Computed values

ordered In0.5Al0.5P0.5As0.5 in P3m1; PBEsol; G_VRH 33.64 GPa; isotropic Young's modulus in the Voigt–Reuss–Hill (VRH) scheme 86.77 GPa; single-crystal elastic constant C11 116.3 GPa; single-crystal elastic constant C12 48.61 GPa; single-crystal elastic constant C13 37.20 GPa; single-crystal elastic constant C33 140.5 GPa
CeB6 in Pm-3m; WC; maximum atom-resolved spin moment 1.312 μ_B [lab value: ordered moment = 0.7 μB (CaB6 type, for Ce, 1.3 K)]